Calculated properties

compound & space group & system & method & remark & surface energy γ [J m⁻²] \\
\hline
ScGaTi2Sn2Nb2O16 & P2 & (011) surface & r2SCAN meta-GGA & - & 1.30 \\
Ga4SiS4 & I-4 & (110) surface & r2SCAN meta-GGA & - & 0.53 \\
cubic Ir1 K2 O6 Ta1 (211) surface & Fm$\bar{3}$m, no. 225 & - & r2SCAN meta-GGA & - & 1.16 \\
GaCr2Te4 & Fd-3m & (111) surface & r2SCAN meta-GGA & perhaps lowered by a distortion & 0.41 \\
monoclinic Be2 Ge1 O4 (001) surface & P2$_1$/c, no. 14 & - & r2SCAN meta-GGA & - & 0.83 \\
monoclinic Al1 B1 S3 (100) surface & Cc, no. 9 & - & r2SCAN+rVV10 & - & 0.43 \\
orthorhombic B2 Ni1 Ta1 V1 (121) surface & Imm2, no. 44 & no spin & r2SCAN meta-GGA & - & 3.45 \\
ThSe & Fm-3m & (100) surface & r2SCAN meta-GGA & - & 0.75 \\
monoclinic N3 Ti3 Zr1 (31$\bar{1}$) surface & Cm, no. 8 & - & DFT (PBEsol) & - & 1.73 \\
orthorhombic Al4 Cs6 O10 (501) surface & Imm2, no. 44 & - & r2SCAN meta-GGA & - & 0.37 \\
tetragonal As1 Bi4 Mg5 Se15 Y15 (100) surface & P4/mmm, no. 123 & - & r2SCAN+rVV10 & - & 0.54 \\
tetragonal N10 Sc9 Zn1 (001) surface & P4/m, no. 83 & - & r2SCAN meta-GGA & - & 1.28 \\
BaLaNb2O3N3 & P1 & (100) surface & r2SCAN meta-GGA & - & 1.24 \\
orthorhombic Al1 Ca2 Ga1 O5 (411) surface & Ima2, no. 46 & - & r2SCAN meta-GGA & may be polar & 1.52 \\
HfSnO4 & P2/c & (021) surface & r2SCAN meta-GGA & - & 1.55 \\
tetragonal P4 Ru1 (112) surface & P4$_1$2$_1$2, no. 92 & - & r2SCAN meta-GGA & - & 1.26 \\
tetragonal Be2 Co1 Ni1 (221) surface & P4/mmm, no. 123 & no spin & r2SCAN meta-GGA & - & 3.15 \\
tetragonal Bi1 Ca6 Cl1 F10 S2 (103) surface & I4mm, no. 107 & - & r2SCAN+rVV10 & - & 0.73 \\
monoclinic P4 Pt1 Si1 (100) surface & P2$_1$/c, no. 14 & - & r2SCAN meta-GGA & may be polar & 1.03 \\
rhombohedral Ag1 Ga3 (11$\bar{2}$6) surface & R$\bar{3}$m, no. 166 & - & r2SCAN meta-GGA & perhaps lowered by a distortion & 0.60 \\
monoclinic N8 Sn3 Ta1 Zn4 (001) surface & Cm, no. 8 & - & r2SCAN meta-GGA & - & 1.01 \\
hexagonal C3 Nb2 Sc2 Sn1 (10$\bar{1}$0) surface & P6$_3$/mmc, no. 194 & - & DFT (PBEsol) & - & 1.84 \\
tetragonal Ag1 In1 S2 (100) surface & P4$_1$2$_1$2, no. 92 & - & r2SCAN meta-GGA & - & 0.32 \\
monoclinic Al3 B1 S6 (010) surface & Pc, no. 7 & - & r2SCAN meta-GGA & - & 0.59 \\
orthorhombic Co1 Fe2 N3 (010) surface & Imm2, no. 44 & - & r2SCAN meta-GGA & - & 1.51 \\
orthorhombic Hf1 O1 Ti1 (111) surface & Cmmm, no. 65 & - & r2SCAN meta-GGA & - & 2.13 \\
γ-TiCu (001) surface & - & - & r2SCAN meta-GGA & - & 2.02 \\
tetragonal Ga1 S4 Sb1 (211) surface & I$\bar{4}$, no. 82 & - & r2SCAN+rVV10 & - & 0.44 \\
orthorhombic As1 Mg1 Sb1 Sn1 (100) surface & I2$_1$2$_1$2$_1$, no. 24 & - & r2SCAN meta-GGA & - & 0.60 \\
monoclinic C4 La1 Y2 (111) surface & C2/m, no. 12 & - & r2SCAN+rVV10 & - & 1.08 \\
Zn7Ga24O4N26 & Imm2 & (010) surface & r2SCAN meta-GGA & - & 0.68 \\
tetragonal H3 O3 Pd1 Sr4 (110) surface & I4mm, no. 107 & - & r2SCAN+rVV10 & - & 0.81 \\